[r²SCAN] amorphous mixed oxide of indium, gallium and zinc in the atomic proportions 2:3:1, O atom (bonded to 1 In, 1 Ga and 1 Zn; 3.78 Å from the defect) at interstitial H (charge -1; as a hydroxyl; nearest metals Ga at 2.5 Å, In at 2.7 Å, In at 2.8 Å, In at 3.0 Å and Ga at 3.0 Å) (remark: not checked against measurements; a learned potential made the glass; it may ionize in a larger cell; metals trap two of the electrons, and in HSE06 such forms are almost never as stable as charge +1; without the cell's charged background, about 0.2 eV higher per unit of positive charge; with the core hole its sign may differ): initial-state O 1s core-level binding energy shift relative to the O average in the defect-free film = -0.56 eV, initial-state oxygen 1s core-electron binding energy minus that of the same atom without the defect = 0.44 eV
[HISS] C on Si's site near the interface of nitrided SiO2 on the polar faces of 4H-SiC, 1.1 Å into the 4H-SiC from interface 2, the C face, (000-1), of 4H-SiC against nitrided SiO2, at a site bonded to 2 C + 2 N, Fermi level at the VBM of 4H-SiC, against graphite and Si (remark: one site in one model; includes a wider rearrangement of the stack; its rebonding leaves an atom further out short of a bond; not converged with the cell's size; not checked against measurements): E_form(q = +2) = 2.79 eV
[PBE0-D3(BJ)/SMD//B3LYP-D4] the aqueous cleavage of the Si-C bond of SiF3-CH2SiH3 (a cluster model of SiC or SiCO) by OH⁻ with N(CH3)4⁺, 3 further explicit waters, etchant at 1 mol/L, its parts already together, associative path (remark: this method missed its lab check; the change with temperature is unreliable): log10 of the pseudo-first-order Eyring rate constant per bond in s⁻¹ at 80 °C and 1 mol/L preassociated etchant = -7.3
[TASK] Al vacancy near the Si3N4/Al0.25Ga0.75N interface, polar faces of Al0.25Ga0.75N, interface 1 (Si3N4 against metal-polar (0001) Al0.25Ga0.75N), 5.8 Å into Al0.25Ga0.75N, bonded to 4 N (remark: one site in one model; the defect moves or rebonds away from this site; the same calculation in HSE06 missed its lab check): Hubbard U of the defect level, U_eff, with q = +3 as the middle charge state = 0.95 eV, Hubbard U of the defect level, U_eff, with q = +2 as the middle charge state = -0.61 eV, Hubbard U of the defect level, U_eff, with q = +1 as the middle charge state = -0.45 eV, Hubbard U of the defect level, U_eff, with q = 0 as the middle charge state = 1.19 eV
[HSE06] β-silicon nitride, pair made of Hf incorporated on the Si sublattice and a vacancy on the N sublattice (HfSi–VN), charge 0, spin 1/2, on the N site with 3 Si at a mean 1.73 Å, about Cs symmetry, nucleus: Si with 3 N at 1.75 Å, 2.76 Å from the atom with the most spin (remark: the isotropic part lacks core polarization): ²⁹Si a_iso = -351 MHz, b(²⁹Si) (A∥ = a + 2b) = -23.4 MHz
[HSE06] ordered In0.5Al0.5P (P-4m2), Te incorporated on the P sublattice (TeP): r_min(Te–Al), charge state q = +1 = 2.67 angstrom, off-centre displacement of the Te atom at charge +1 = 0.03 angstrom
[PBEsol ΔSCF on r2SCAN+rVV10 geometries] bare rutile TiO2(110), Cl atom (in Cl3Ti; bonded to Ti, and to Ti of the surface; one of 2 alike) of the adsorbed product of the step TiCl4 → TiCl3* + Cl*, coverage 0.87 per nm² (remark: its lab check passed, but had no case like this; the product may have lower forms): Cl 2p3/2 core-level binding energy (CLBE, from the surface's pre-adsorption vacuum level, aligned to one measured peak) = 204.04 eV
[ωB97M-V//ωB97X-D3(BJ)] gaseous Ti(C5Me5)H3, name: trihydrido(pentamethylcyclopentadienyl)titanium: weight of C-centered 2p orbitals in the vertical-ionization hole orbital = 72 %, weight of Ti-centered 3d orbitals in the vertical-ionization hole orbital = 16 %, weight of H-centered 1s orbitals in the vertical-ionization hole orbital = 10 %, RMS radius of the orbital vacated by vertical ionization = 1.9 angstrom
[G₀W₀@r2SCAN + r2SCAN+rVV10 relaxation energies] Mg3CdTe4 (P-43m), Sn on Te's site, an ordered alloy (remark: spin-orbit coupling matters here, and is left out; an unsure finite-size correction; the host's gap may be too narrow; not converged with the cell's size; not checked against measurements): ε(4+/2+) − E_v = 0.63 eV
[r2SCAN on HSE06 geometries] m-zirconia, pair made of Ti incorporated on the Zr sublattice and a vacancy on the O sublattice (TiZr–VO), charge -1, spin 1/2, on the O site with 3 Zr at a mean 2.09 Å, about C1 symmetry, nucleus: Ti with 6 O at 2.04 to 2.40 Å, part of the defect and with the most spin (remark: transition-metal guests' couplings missed their lab check; much of the isotropic part may be the PAW potential's error; the orbital term is left out, and may be large; in a test radical the isotropic part was over 25% off the all-electron value): isotropic hyperfine parameter a for ⁴⁷Ti = -8.90 MHz
[RPBE//rev-vdW-DF2] the reaction HI* → H* + I* on Mo(110) precovered with 2.3 acac per nm², 1.75 nm² cell, acac: acetylacetonate (remark: the layer rearranges into a higher form than its reference, and a lower one may exist; the layer has a lower arrangement that the search missed; the saddle is mainly another motion than the bond's breaking): reverse reaction barrier with respect to separately adsorbed products = 2.95 eV
[optB88-vdW//rev-vdW-DF2] the reaction IrCl(CO)3* → Ir(CO)3* + Cl* on Si-terminated IrSi(011) (axes b < a < c) precovered with 7.6 I per nm², 1.57 nm² cell (remark: the same calculation in rev-vdW-DF2 missed its lab check on clean surfaces' barriers; the saddle has no imaginary mode on a rigid slab; the layer rearranges into a higher form than its reference, and a lower one may exist): barrier height from the adsorbed reactant to the transition state = 2.62 eV, saddle-point energy with respect to the gaseous reactant = 1.88 eV
[RPBE] gallium arsenide (F-43m), ordered alloy with Cd substituting for 1 of 8 Ga atoms, neutral Ga7CdAs8 supercell, space group F-43m, (111)[11-2] shear, all other stress components relaxed: true (Cauchy) shear stress when sheared by 1.4% = 0.29 GPa, true (Cauchy) shear stress when sheared by 3.5% = 0.73 GPa, true (Cauchy) shear stress when sheared by 7% = 1.44 GPa, true (Cauchy) shear stress when sheared by 10.5% = 2.13 GPa, true (Cauchy) shear stress when sheared by 14% = 2.74 GPa, true (Cauchy) shear stress when sheared by 17.5% = 3.28 GPa
[GGA-PBEsol] (211) twin boundary in θ-CuAl2 with W at the Al site, solute coverage of 1.36 nm⁻² (remark: not checked against measurements; may include another fault beside the boundary): minimum E_seg with respect to an equivalent bulk CuAl2 site (negative if bound) = -0.79 eV
[optB88-vdW on rev-vdW-DF2 geometries] Pt(111) (clean surface), ordered monolayer of the sulfonic acid C8H18O3S (R-SO3H → RSO3* + ½ H2, R = octyl) (remark: not checked against measurements; a small difference, which magnifies errors; at one density or more, includes a rearrangement of the surface): grafting energy per additional molecule between grafting densities of 3.75 and 4.28 nm⁻² (negative = favourable) = -2.1 eV, grafting energy per additional molecule between grafting densities of 4.28 and 5.00 nm⁻² (negative = favourable) = -0.8 eV
[transition-state theory with Eckart tunneling on PW6B95-D3(BJ)//ωB97X-D3(BJ)] gas-phase protolysis Ta((CH3)3CN)(N(CH3)2)3 + (CH3)3CNH2 → Ta((CH3)3CNH)((CH3)3CN)(N(CH3)2)2 + HN(CH3)2 (remark: the same calculation in ωB97M-V missed its lab check on rates): decadic logarithm of the reaction rate constant in cm³ per molecule per second at 100 °C in the high-pressure limit = -18.4, decadic logarithm of the reaction rate constant in cm³ per molecule per second at 200 °C in the high-pressure limit = -18.0, decadic logarithm of the reaction rate constant in cm³ per molecule per second at 300 °C in the high-pressure limit = -17.6, decadic logarithm of the reaction rate constant in cm³ per molecule per second at 400 °C in the high-pressure limit = -17.4
[r2SCAN on HSE06 geometries] zinc blende gallium phosphide, Ge incorporated on the P sublattice (GeP), charge 0, spin 1/2, about C1 symmetry, nucleus: Ga with 3 P at 2.34 to 2.36 Å and 1 Ge at 2.52 Å, 2.52 Å from the atom with the most spin (remark: sensitive to the k-mesh; the isotropic part lacks core polarization; in a test radical the isotropic part was over 25% off the all-electron value): isotropic hyperfine parameter a(⁶⁹Ga) = 38.5 MHz, anisotropic part (A∥ − a_iso)/2 of the ⁶⁹Ga hyperfine interaction = 39.8 MHz
[PBEsol on rescaled r2SCAN geometries] antimony (R-3m), brittle cleavage parallel to the (01-12) crystallographic plane, A7 structure, cleaved between atomic layers separated by 2.92 Å (remark: not checked against measurements): unrelaxed work of separation (both surfaces combined) = 0.968 J/m², ideal cleavage strength (rigid separation, estimated at the opening where the r2SCAN stress peaks) = 7.42 GPa
[r2SCAN+rVV10 on rescaled rev-vdW-DF2 geometries] atomic F on the Ni-terminated δ-Ni2Si(100) surface, axes b < a < c, 1.9 F atoms/nm², most stable site (remark: the same calculation in rev-vdW-DF2 missed its lab check on pure metals; the clean slab may be magnetic): reaction energy of HF(g) → F* + ½ H2(g), negative if exothermic = -0.94 eV
[r2SCAN+rVV10] Sr single atom on free-standing 1H-phase MoS2 monolayer with one Re dopant occupying one Mo site, as adsorbed, periodic sheet model with 81 atoms: highest occupied eigenvalue aligned to the electrostatic vacuum potential on the atom's side = -3.32 eV, energy of the lowest unoccupied state referenced to the atom-side vacuum level = -3.01 eV
[RPBE//r2SCAN+rVV10] otherwise H-covered 3C-SiC(001)-2×1, reaction GeH4(g) → GeH3* + H* (dissociative adsorption) at the two atoms of one dimer (bare Si and bare Si), 1.52 nm² cell (remark: r2SCAN+rVV10 missed its lab check on barriers): activation energy with respect to the adsorbed reactant = 0.27 eV, energy of the transition state above the separated reactants = 0.31 eV, reverse reaction barrier = 2.68 eV, energetic span δE, max(E_j − E_i) with state j after state i = 0.31 eV
[PBEsol on rescaled r2SCAN geometries] tantalum nitride (P-6m2), cleavage along a (10-10) plane doped with Pt at Ta sites, WC-type structure, 2.95 Pt per nm² or 1 per 4 primitive surface cells, neutral cell, cleaved between planes 1.70 Å apart, N-terminated on one side and Ta-terminated on the other (remark: not checked against measurements; may be of another magnetic state; the clean faces are a reconstruction, which may need heat to form): segregation energy per Pt atom from the bulk to the relaxed fracture surface (negative for an embrittler) = -1.26 eV, relative shift of the relaxed separation work from the pure-crystal value = -14.3 %, relaxed W_sep (total for the two surfaces) = 3.60 J/m²
[r2SCAN+rVV10//rev-vdW-DF2] Langmuir–Hinshelwood step H2O* + F* → HF* + OH* on the (0001) surface of Ru precovered with 11.8 F per nm², surface cell area 1.02 nm² (remark: the same calculation in rev-vdW-DF2 missed its lab check on clean surfaces' barriers; it binds differently on the clean surface): transition-state energy relative to that on the clean surface, both referenced to the gas phase = 0.89 eV
[r2SCAN+rVV10//rev-vdW-DF2] reaction Al(iPr-amd)(C2H5)* → Al(C2H5)* + iPr-amd* on Al/Cu-terminated η2-CuAl(001) (axes b < c < a), iPr-amd: N,N'-diisopropylacetamidinate (remark: this method puts whole depositions too far uphill): Δ_rE for separately adsorbed species = 0.59 eV